DFT results

Calculations on NiNpMoO6 in P-31c with r2SCAN+U yield an on-site magnetic moment m_Ni of -1.65 μB, an on-site magnetic moment m_Np of 1.38 μB, an on-site magnetic moment m_Mo of 1.04 μB and an on-site magnetic moment m_O of -0.12 μB.
Calculations on CaAgCu2F8 in I-4 with r2SCAN+U yield an on-site magnetic moment m_Ag of 0.60 μB.
With DFT (r2SCAN), we obtain for Y5In2Ge in I4/mcm an on-site magnetic moment m_Ge of -0.04 μB.
With DFT (r2SCAN), we obtain for YPt2O6 in P-31m an on-site magnetic moment m_Pt of 0.16 μB and an on-site magnetic moment m_O of 0.10 μB.
Calculations on K2AgU3Se8 in Cm with r2SCAN+rVV10 yield an on-site magnetic moment m_Ag of -0.03 μB.
With DFT (r2SCAN), we obtain for Mn2FeNiN in P4/mmm an on-site magnetic moment m_Mn of 3.13 μB, an on-site magnetic moment m_Fe of 2.71 μB and an on-site magnetic moment m_Ni of 0.80 μB.
Calculations on Sr2CrCl6 in P21/c with r2SCAN+U+rVV10 yield an on-site magnetic moment m_Cr of 3.42 μB.
Calculations on Na2Cu(SeO4)2 in P-1 with DFT (r2SCAN) yield an on-site magnetic moment m_Cu of 0.69 μB.